Within r2SCAN, Pt-site Fe in Al2CuPt2 in P4/mbm, no. 127 (on 1 of 12 sublattice sites) is found to have a ΔE_sub of 2.45 eV.

Within r2SCAN-L, Al-site Pt (next to 6 Al and 8 Ru) in Al3Ru2 in I4/mmm, no. 139 (on 1 of 15 sublattice sites) (remark: doubtful: it includes the strain energy of another functional's geometry) is found to have a ΔE_sub of 1.62 eV.

Sc substituting for Mg in MgVI4 in R-3m (1 in 4) was studied in r2SCAN+rVV10, where its ΔE_sub equals 0.06 eV.

Pd-site Cd in Be12Pd in I4/mmm, no. 139 (on 1 of 4 sublattice sites) was studied in r2SCAN, where its ΔE_sub equals 3.37 eV.

Ir-site Pt (site 1 of 2) in BaIr in P6_3/mmc, no. 194 (on 1 of 16 sublattice sites) was studied in r2SCAN, where its ΔE_sub equals -1.20 eV.

Si-site Ag in Ru2Si in Pnma, no. 62 (on 1 of 8 sublattice sites) was studied in revTPSS (remark: doubtful: it includes the strain energy of another functional's geometry), where its ΔE_sub equals 4.25 eV.

As substituting for Sn (site 1 of 4) in Sn2Ge3 in Cm (1 in 12) was studied in PET-OMat-S (machine-learned potential), where its ΔE_sub equals 0.21 eV.

Bi-site Sn in BiGaHRb in P3m1, no. 156 (on 1 of 9 sublattice sites) was studied in r2SCAN+rVV10 (remark: doubtful), where its ΔE_sub equals 0.85 eV.

Within r2SCAN, P-site Te (4-fold site) in LaP2Rh2 in Fmmm, no. 69 (on 1 of 12 sublattice sites) is found to have a ΔE_sub of 2.08 eV.

N-site P (site 2 of 4) in N2ScY in P2/m, no. 10 (on 1 of 12 sublattice sites) was studied in PBEsol, where its ΔE_sub equals 2.39 eV.

Within r2SCAN+SOC, P-site As in MgPSr3 in Pm-3m, no. 221 (on 1 of 8 sublattice sites) is found to have a ΔE_sub of 0.01 eV.

Within TM, Ta substituting for Ti in TiWCoPt in Pmmm (1 in 8) (remark: doubtful: it includes the strain energy of another functional's geometry) is found to have a ΔE_sub of 0.23 eV.

Y-site Sc in In3NiRh2Y3 in P31m, no. 157 (on 1 of 9 sublattice sites) was studied in r2SCAN, where its ΔE_sub equals 0.26 eV.

Within PBEsol, Sc-site Ti in Ge6Ir7Sc4 in Im-3m, no. 229 (on 1 of 8 sublattice sites) is found to have a ΔE_sub of 1.09 eV.

Within HSE06, Zn substituting for Pd (site 1 of 2) in Pd3Au12In in P4/mmm (1 in 6) is found to have a ΔE_sub of -0.14 eV.

Ge-site Br in MgAgAs-type GePtTi (on 1 of 8 sublattice sites) was studied in r2SCAN, where its ΔE_sub equals 3.85 eV.

B substituting for N (site 2 of 5) in Hf3ZrTiN5 in R3m (1 in 20) was studied in r2SCAN+SOC (remark: doubtful: it includes the strain energy of another functional's geometry), where its ΔE_sub equals 2.06 eV.

As substituting for S (next to 2 Mo and 1 W) in a sheet of WMoS2Se2 (1 in 12) was studied in SevenNet-0 (machine-learned potential), where its ΔE_sub equals 1.10 eV.

S-site I in PS2Zr2 in R-3m, no. 166 (on 1 of 14 sublattice sites) was studied in r2SCAN+SOC (remark: doubtful: it includes the strain energy of another functional's geometry), where its ΔE_sub equals 0.58 eV.

Within r2SCAN, Zn substituting for Pt in Hf2MoPt in Fm-3m (1 in 8) is found to have a ΔE_sub of 2.11 eV.

Within LDA, Sn-site Sb (6-fold site) in CaO4Sn2 in Imma, no. 74 (on 1 of 8 sublattice sites) (remark: doubtful: it includes the strain energy of another functional's geometry) is found to have a ΔE_sub of 1.88 eV.

Within LDA, Se-site Sb (site 1 of 4) in MoS2Se2Ta in P3m1, no. 156 (on 1 of 12 sublattice sites) (remark: doubtful: it includes the strain energy of another functional's geometry) is found to have a ΔE_sub of 1.94 eV.

Ba-site K (14-fold site) in Al3Ba3Ga2 in P6_3/mmc, no. 194 (on 1 of 12 sublattice sites) was studied in HSE06 (remark: doubtful: it includes the strain energy of another functional's geometry), where its ΔE_sub equals 1.36 eV.

Ge-site Zn in A15 GeMo3 (on 1 of 8 sublattice sites) was studied in HSE06, where its ΔE_sub equals 0.58 eV.

Within PET-OMat-S (machine-learned potential), P substituting for Se in a sheet of Nb2WS4Se2 (1 in 8) is found to have a ΔE_sub of 1.56 eV.

Sb-site Sn in Ca3LiO6Sb in R-3c, no. 167 (on 1 of 4 sublattice sites) was studied in HSE06, where its ΔE_sub equals 2.87 eV.

Mn-site Cu in Al2MnTi in P4/mmm, no. 123 (on 1 of 8 sublattice sites) was studied in PBEsol, where its ΔE_sub equals 0.06 eV.

Sb substituting for Se (next to 1 Cu and 2 In) in CuIn4AlSe8 in P-42m (1 in 16) was studied in MACE-MPA-0+D3(BJ) (machine-learned potential), where its ΔE_sub equals 1.25 eV.

As substituting for S in Hf2TiSSe5 in P3m1 (1 in 4) was studied in rVV10, where its ΔE_sub equals 2.52 eV.

Within r2SCAN+SOC, P substituting for Se in Cd5Se2Te3 in Cm (1 in 6) (remark: doubtful: it includes the strain energy of another functional's geometry) is found to have a ΔE_sub of 2.00 eV.

Within r2SCAN+D3(BJ), Zr-site Sc (site 1 of 3) in HfS7SeZr3 in P3m1, no. 156 (on 1 of 9 sublattice sites) is found to have a ΔE_sub of 0.74 eV.

Ca substituting for Mg (next to 12 Cu, 1 In and 3 Mg) in Mg3Cu8In in P3m1 (1 in 9) was studied in r2SCAN, where its ΔE_sub equals 0.11 eV.